- bare CoSi2(111), ending in a Si-Co-Si trilayer, surface Si atom (bonded to 3 Co and 3 Si, and to Cl of the adsorbate; 0.1 Å below the adsorbate-free surface's top heavy atom) beside reacted GeCl4 (split into Cl3Ge (on Co and Si) and Cl (on Co and Si)), coverage 0.91 per nm²: r2SCAN+rVV10 (remark: other products may be lower) shortest bond length Si-Co 2.21 Å, longest bond length Si-Co 2.33 Å, shortest bond length Si-Si 2.54 Å, longest bond length Si-Si 2.57 Å, bond length Si-Cl (to the adsorbate) 2.15 Å